Simulation summary

Formula	System	Functional	WBI(Ge–Ge_leaving)	q<sub>IAO</sub>(central Ge) [e]	IAO partial charge of the leaving germanium atom [e]
second transition state in the aqueous cleavage of the Ge-Ge bond of Ge(GeH3)(OH)2-GeH3 (a cluster model of germanium) by HF	4 further explicit waters, etchant at 1 mol/L, associative path; at this point: Ge-Ge breaks	ωB97M-V/SMD//B3LYP-D4	0.12	1.35	-0.35
first transition state in the aqueous oxidation of the Ge-Ge bond of GeH2(OH)-GeH3 (a cluster model of germanium) by H2SO5	3 further explicit waters, etchant at 1 mol/L, its parts already together, multistep oxidation; at this point: Ge-O forms	ωB97M-V/SMD//B3LYP-D4	0.98	0.66	0.31